With HSE06 hybrid DFT, we obtain for AlMnCrTi (F4̄3m) (remark: doubtful) a N(E) within ~0.2 eV of EF of 0.378 states/eV per atom, a spin polarization near the Fermi level of -61.88 % and a largest single-site spin moment (m_max) of 3.205 Bohr magnetons.
With vdW-DF3-opt2, we obtain for the Al₃Nb₅ (101) surface (I4/mcm) (9.1-Å-thick slab) a WF of 4.33 eV.
With MACE-MPA-0 (machine-learned potential), we obtain for Zr₃HfN₄O₂ (Amm2) a Voigt–Reuss–Hill shear modulus of 26.70 GPa, a Young's modulus (Voigt–Reuss–Hill average) of 75.01 GPa, a largest normal-mode wavenumber at the simulation cell's Brillouin-zone center of 727.5 cm^-1, an enthalpy of mixing ΔH_mix from the I4/mmm end members Zr₂N₂O and Hf₂N₂O of -5.542 meV per atom, a polycrystalline Poisson's ratio ν (Hill average) of 0.405 and an aggregate compressional wave velocity VP of 5.786 km/s.
Calculations on the Mg₂GeSiN₄ (110) surface (Pmn2₁) (8.4-Å-thick slab) with r2SCAN meta-GGA yield a calculated bandgap energy of 2.18 eV.
With DFT (PBEsol), we obtain for Ti_Nb× (next to 1 C and 5 N) in Nb₂Ti₃CN₄ (I4mm) (simulation box of 50 atoms) a N(E) within ~0.4 eV of EF of 0.398 states/eV per atom.
With WC, we obtain for Pb_Co in GaCoCuO₄ (Imma) (1 of 4 replaced) (remark: not the ground state; doubtful: it includes the strain energy of another functional's geometry) a substitution energy E_sub of 0.47 eV.
Calculations on Ni_Si (site 2 of 2) in 4H-carborundum (P6₃mc) (1 of 16 replaced) with DFT (PBEsol) (remark: doubtful: the moment doesn't fit the electron count, so bands are partly filled on this k-mesh) yield a total spin moment ms of the cell of 0.810 Bohr magnetons and a largest single-site spin moment (m_max) of 0.361 Bohr magnetons.
With SevenNet-0 (machine-learned potential), we obtain for BaNb₂O₆ (barium metaniobate) (Pbam) a Voigt–Reuss–Hill shear modulus of 48.09 GPa, a Young's modulus (Voigt–Reuss–Hill average) of 124.8 GPa and a polycrystalline Poisson's ratio ν (Hill average) of 0.297.
Calculations on Ti3NbN (R-3m) with HSE06 hybrid DFT yield a N(E) within ~0.4 eV of EF of 0.446 states/eV per atom.
With r2SCAN meta-GGA, we obtain for Al_Co (site 3 of 4) in NiPtCo₄Fe₆ (P4mm) (doped with 12.5% aluminum) a lattice constant a of 2.774 Å, a lattice constant c of 18.67 Å, an average distance from the impurity site to the 8 nearest atoms of 2.524 Å and a lattice volume change on a per-atom basis of 0.799 %.
Calculations on the CuY₃ (110) surface (P4/mmm) (7.3-Å-thick slab) with r2SCAN meta-GGA yield a N(E) within ~0.2 eV of EF of 1.631 states/eV per atom.
Calculations on BiAg₃Te₄ (Pmn2₁) with optB86b-vdW (remark: doubtful: it includes the strain energy of another functional's geometry) yield an E_f of 0.07 eV/atom.
With BEEF-vdW, we obtain for ZrPd2Al5 (I4/mmm) a N(E) within ~0.2 eV of EF of 0.202 states/eV per atom.
Calculations on Vac_Nb× (site 1 of 4) in Nb₇TaP₈ (Cmm2) (simulation box of 32 atoms) with DFT (PBEsol) yield a N(E) within ~0.4 eV of EF of 0.420 states/eV per atom.
With HISS, we obtain for Oᵢ× in IrAg₂F₆ (P3̄1m) (simulation box of 27 atoms) a total spin moment ms of the cell of 5 Bohr magnetons and a largest single-site spin moment (m_max) of 1.137 Bohr magnetons.
With HSEsol, we obtain for InAg₃Mg₂ (Cmmm) a N(E) within ~0.4 eV of EF of 0.213 states/eV per atom.
Calculations on AlCuTi (P6̄m2) with r2SCAN+rVV10 yield a volume of 14.5 A^3/atom.
With DFT-LDA, we obtain for Hf2NbTe2 (I4/mmm) a calculated bandgap energy of 0.00 eV.
With MACE-MPA-0 (machine-learned potential), we obtain for GaTi₈C₄ (I4/m) an elastic stiffness coefficient c11 of 116.7 GPa, an elastic stiffness coefficient c12 of 218.1 GPa, an elastic stiffness coefficient c13 of 95.97 GPa, an elastic stiffness coefficient c33 of 300.4 GPa and an elastic stiffness coefficient c44 of 84.79 GPa.
Calculations on Al₉CoMoNb (P312) with DFT (PBEsol) yield a N(E) within ~0.4 eV of EF of 0.664 states/eV per atom.
With mBEEF, we obtain for the ZnCdBeTe₃ (112̄0) surface (P3m1) (4.3-Å-thick slab) (remark: doubtful: it includes the strain energy of another functional's geometry) a surface energy of 0.15 J m⁻².
Calculations on AlAgCo₂ (P6̄m2) with r2SCAN+rVV10 (remark: doubtful: it includes the strain energy of another functional's geometry) yield an E_f of 0.13 eV/atom.
Calculations on TiHfS₂Se₂ (C2/m) with r2SCAN+D3(BJ) yield a lattice constant a of 6.206 Å, a cell length b of 3.586 Å, a lattice constant c of 11.84 Å, a theoretical density of 5.650 g/cm³, an avg. NN distance rNN of 2.545 Å and an average distance between Hf and its 6 nearest neighbours of 2.629 Å.
With r2SCAN+rVV10, we obtain for Vac_Cr× in CrNb (Pm3̄m) (32-atom simulation cell, Cr-rich chemical potentials) an E_f of 1.78 eV.